Cu3Al (11-20) surface (P3m1), 6.6 Å slab | DFT-PBEsol | mean density of states in a window of roughly ±0.2 eV centred on E_F: 0.248 states/eV per atom
Sr4MoWO8 (Cmmm) | DFT-r2SCAN | avg. distance from W to its 6 NNs: 1.969 Å
Zr4FeCu3 (P4/mmm) | DFT-PBEsol | mean density of states in a window of roughly ±0.2 eV centred on E_F: 1.095 states/eV per atom | spin polarization around the Fermi energy: 6.85 % | arithmetic mean of the Voigt and Reuss shear moduli: 31.06 GPa | Hill-averaged Young's modulus: 86.55 GPa | elastic stiffness coefficient c11: 164.7 GPa | elastic stiffness coefficient c12: 116.7 GPa
LaInF6 (Fm-3m), substitutional Cl on the F site (Cl(F)), 1 out of 24 | DFT-r2SCAN (remark: doubtful: the cells may differ in a second way, such as a distortion that only some of them made, so their differences needn't come from the stated change) | per-atom volume change ΔV/V_0: -5.864 %
Sc2CoSi2 (P4/mbm) | DFT-r2SCAN | mean density of states in a window of roughly ±0.4 eV centred on E_F: 0.658 states/eV per atom
La2AuGe (1 1 0) surface (P4/mmm), 7.7 Å slab | BLYP (remark: doubtful: it includes the strain energy of another functional's geometry) | surface energy: 0.6 J m-2
SnSi4C (Imm2) | PET-MAD-S 1.6 (machine-learned potential) | volume: 18 Å3/atom
Sc3In2Al3N8 (R3m) | SevenNet-0 (machine-learned potential) | compression modulus: 213 GPa